Simulation summary

Q: What does r2SCAN+rVV10 give for a Pm-3m rubidium calcium fluoride (100)/R-3m barium hexafluorosilicate (10-10) junction?
A: The work per unit area to separate the interface into two free surfaces is 0.449 J m-2, the smallest cross-interface atomic separation is 2.22 Å and the interfacial dipole shift is -1.53 eV.